Computed values

compound  space group  theory  remark  ΔH_mix relative to NiAsO4 (I41md) and NiPO4 (I41md) [meV atom⁻¹]
As1 Ni2 O8 P1  Imm2  SCAN0  doubtful: it includes the strain energy of another functional's geometry  5.390